Calculated properties

HSE gives strontium at the gallium position in alpha-gallium(III) nitride (charge +1, spin 1, about Cs symmetry, nucleus: Ga with 4 N at 1.93 to 1.95 Å, 4.64 Å from the atom with the most spin, mean of 2 alike) a ⁶⁹Ga quadrupole coupling constant of -5.90 MHz, a nuclear quadrupole coupling asymmetry η of 0.62, a N↑ − N↓ in the atom's Voronoi cell of 0.003 electrons, a site-projected net spin of p character (PAW sphere) of 0.004 electrons and an integrated d spin density inside the atomic PAW sphere of 0.002 electrons.